Simulation summary

A (11-20) slab of rhombohedral Ti2CN (#166) (9.1 Å film) was studied in PET-MAD-S 1.6 (machine-learned potential), where its surface energy per unit area equals 3.54 J/m2. A (10-10) slab of rhombohedral ordered Hf0.5Zr0.5C (#166) (4.7 Å film) was studied in r2SCAN meta-GGA, where its surface energy per unit area equals 4.16 J/m2. A (0 1 0) slab of m-zirconium oxide (10.4 Å film) was studied in DFT-LDA (remark: doubtful: it includes the strain energy of another functional's geometry), where its surface energy per unit area equals 2.74 J/m2. Experimentally, ZrO2 (monoclinic, P21/c) has a mean surface energy of 1.9 J/m² (surface enthalpy, derived from calorimetric data). Within MACE-MPA-0 (machine-learned potential), a (11-20) slab of hexagonal Cs2GeCS (#187) (3.6 Å film) (remark: doubtful: the cells may differ in a second way, such as a distortion that only some of them made, so their differences needn't come from the stated change) is found to have a surface energy per unit area of -0.07 J/m2. A (10-10) slab of wurtzite zinc monoxide (#186) (8.4 Å film) was studied in SevenNet-0 (machine-learned potential), where its surface energy per unit area equals 0.82 J/m2. Within DFT (PBE), a (1 0 0) slab of tetragonal PbSn4Se5 (#139) (6.5 Å film) is found to have a surface energy per unit area of 0.43 J/m2. Within PET-OMat-S (machine-learned potential), the (110) surface of TiVFe2 (P4/mmm) (8.1 Å film) is found to have a surface energy per unit area of 2.27 J/m2. A (1 1 1) slab of cubic AuCd3 (#221) (7.4 Å film) was studied in DFT (PBEsol), where its surface energy per unit area equals 0.52 J/m2. Within DFT (PBE), a (1 1 0) slab of tetragonal RhCoAl2 (#123) (4.2 Å film) is found to have a surface energy per unit area of 2.07 J/m2. A (0 0 1) slab of B20 manganese silicide (4.5 Å film) was studied in DFT (PBEsol), where its surface energy per unit area equals 2.43 J/m2. Within PBE+D3, the (010) surface of InAlO3 (Cc) (6.1 Å film) (remark: doubtful: it includes the strain energy of another functional's geometry) is found to have a surface energy per unit area of 1.33 J/m2. Within MACE-MPA-0+D3(BJ) (machine-learned potential), a (1 0 0) slab of monoclinic ordered Hf0.5Ti0.5O2 (#5) (9.7 Å film) is found to have a surface energy per unit area of 1.21 J/m2. A (0 0 1) slab of cubic elemental iron (Fe) (#225) (6.8 Å film) was studied in DFT (PBEsol) (remark: doubtful), where its surface energy per unit area equals 3.04 J/m2. Measurements on Fe (Im-3m) find a mean surface energy of 2.1 J/m² (generally measured just below the melting point). A (0 1 0) slab of orthorhombic ordered Sc0.8In0.2N (#71) (9.1 Å film) was studied in DFT (PBEsol) (remark: doubtful: it includes the strain energy of another functional's geometry), where its surface energy per unit area equals 1.25 J/m2. Within r²SCAN+rVV10, a (0 1 0) slab of scotlandite (lead sulphite) (5.3 Å film) (remark: doubtful: it includes the strain energy of another functional's geometry) is found to have a surface energy per unit area of 0.48 J/m2. A (11-20) slab of hexagonal TaCrC2 (#187) (3.6 Å film) was studied in PET-OMAD-S (machine-learned potential), where its surface energy per unit area equals 2.18 J/m2. The (010) surface of Li2TaNbO6 (Amm2) (13.3 Å film) was studied in MACE-MPA-0 (machine-learned potential), where its surface energy per unit area equals 0.29 J/m2. A (1 0 0) slab of orthorhombic Sr2Pt2Cd (#71) (9.1 Å film) was studied in DFT (PBEsol), where its surface energy per unit area equals 0.85 J/m2. A (1 0 0) slab of monoclinic Nb5V2 (#12) (9.3 Å film) was studied in PET-OMat-S (machine-learned potential), where its surface energy per unit area equals 2.06 J/m2. Within PET-OMat-S+D3(BJ) (machine-learned potential), a (0 1 0) slab of monoclinic B3AlP2As2 (#8) (6.8 Å film) is found to have a surface energy per unit area of 1.23 J/m2. Within PBE+D3(BJ), a (1 0 0) slab of monoclinic ordered Mg0.6Zn0.4O (#12) (4.4 Å film) (remark: doubtful: it includes the strain energy of another functional's geometry) is found to have a surface energy per unit area of 2.91 J/m2. A (11-20) slab of trigonal ordered Hg0.5Zn0.5Se (#156) (8.3 Å film) was studied in DFT-LDA (remark: doubtful: it includes the strain energy of another functional's geometry), where its surface energy per unit area equals 0.29 J/m2. Within DFT (PBEsol), a (0 1 0) slab of orthorhombic NbIrSi (#62) (7.6 Å film) is found to have a surface energy per unit area of 3.15 J/m2. A (10-10) slab of wurtzite cadmium(II) telluride (#186) (16.1 Å film) was studied in PW91 (remark: doubtful: it includes the strain energy of another functional's geometry), where its surface energy per unit area equals 0.26 J/m2.